(010)-oriented FePd₆Au₅ surface (space group Cmmm, No. 65), film 11.9 angstroms in thickness by EAM (force field) → specific surface energy 1.35 J/m2